{"compound": "non-crystalline SrTiO₃", "system": "reaction Ti-O + H2 → Ti-H + H-O of one molecule with one Ti-O bond, at one 1.84 Å bond picked for a low product, with the attacked Ti bonded to 5 O, and the leaving O to 1 Ti and 4 Sr at angles of 89°, 95°, 105° and 159° to the bond, before the molecule comes", "method": "r2SCAN+rVV10", "remark": "a learned potential made the glass", "atoms-in-molecules (AIM) charge on the Ti undergoing attack [e]": 2.22, "partial charge (Bader) on the leaving O [e]": -1.30}